DFT results

Crystal	System	Functional	Stress along the loading direction at 18% strain [GPa]	Stress along the loading direction at 21% strain [GPa]	Stress along the loading direction at 24% strain [GPa]	Stress along the loading direction at 27% strain [GPa]	Stress along the loading direction at 30% strain [GPa]	Stress along the loading direction at 31.5% strain [GPa]
fcc Cu (perfect crystal)	0 K tensile loading normal to (001), laterally clamped and unsheared, slip excluded by the minimal cell, tension-positive convention	RPBE	17.0	18.4	19.5	20.1	20.4	20.5